DFT results

[r2SCAN+rVV10] HfPd15Sn4 (#123), (001) face: surface energy σ = 1.80 J/m²
[r2SCAN+rVV10] sulvanite Cu3NbSe4 (P-43m), (111) surface (remark: may be polar): surface energy σ = 0.80 J/m²